{"compound": "intermetallic Mg4Ga", "space_group": "Imma", "method": "DFT-r2SCAN", "ε2^inter(3 eV)": 4.9, "ε2^inter(5 eV)": 0.78}
{"compound": "ZrNbGe2Sb2", "space_group": "P4mm", "method": "DFT-r2SCAN", "Zr 4d contribution to N(EF) in states per eV per Zr atom": 0.52, "Nb 4d contribution to N(EF) in states per eV per Nb atom": 0.57, "Ge 4s contribution to N(EF) in states per eV per Ge atom": 0.012, "Ge 4p contribution to N(EF) in states per eV per Ge atom": 0.10, "Sb 5s contribution to N(EF) in states per eV per Sb atom": 0.010, "Sb 5p contribution to N(EF) in states per eV per Sb atom": 0.13}
{"compound": "KTc2Cl11 (potassium technetium chloride)", "space_group": "P-1", "method": "r2SCAN+rVV10", "mean atomic volume [Å^3/atom]": 24.4}
{"compound": "La3Co2(CN)2N", "space_group": "I4/mmm", "method": "DFT-r2SCAN", "resistivity–mean free path product along the worst axis [×10⁻¹⁶ Ω m²]": 55.3}
{"compound": "intermetallic Ti4Mo3Ni", "space_group": "Pmmm", "method": "DFT-r2SCAN", "mean atomic volume [Å^3/atom]": 15.1}
{"compound": "intermetallic YMn4Al8", "space_group": "I4/mmm", "method": "DFT-r2SCAN", "remark": "With all its spins parallel, the crystal lies 20 meV per spin above this order in r2SCAN, which is far less than in the model. So its spins don't follow the model, and none of these values can be relied on", "mean-field estimate of the ordering temperature [K]": 1030, "Weiss temperature θW [K]": -838, "magnon bandwidth W [meV]": 325, "max. magnon speed [km s⁻¹]": 110, "lab value": "Curie-Weiss temperature 5 K (ThMn12 type)"}
{"compound": "intermetallic HfRhPtAu", "space_group": "I-4m2", "method": "DFT-r2SCAN", "DOS(EF) [per eV per atom]": 0.38}
{"compound": "NaAlNb(PO4)3", "space_group": "R3c", "method": "DFT-r2SCAN", "Vzz at the Na nucleus [×10²¹ V/m²]": -1.01, "ηQ(Na)": 0.00, "absolute value of eQV_zz/h at the sodium nucleus [MHz]": 2.54, "highest-frequency Na NQR line [MHz]": 1.27, "Vzz at the Al nucleus [×10²¹ V/m²]": -0.063, "ηQ(Al)": 0.00}
{"compound": "Pu3Br3F5", "space_group": "P-62m", "method": "r2SCAN+rVV10", "total magnetic moment per atom [μ_B/atom]": 1.45}
{"compound": "NaTi4O8 (sodium titanium oxide)", "space_group": "P-1", "method": "DFT-HSE06", "computed minimum direct energy gap [eV]": 1.06}
{"compound": "C7H7LiO4", "space_group": "P21/c", "method": "r2SCAN+rVV10", "electron effective mass parallel to the layers [mₑ]": 4.2, "density of states effective mass for electrons [mₑ]": 3.8, "effective DOS Nc (T = 300 K) [per cm³]": 1.8e+20, "E_CB2 − E_CB1 [eV]": 0.00, "hole effective mass mh* [mₑ]": 15, "hole effective mass parallel to the layers [mₑ]": 11}
{"compound": "MgAu14Ge (magnesium gold germanide)", "space_group": "Amm2", "method": "DFT-r2SCAN", "resistivity–mean free path product along the worst axis [×10⁻¹⁶ Ω m²]": 14.7}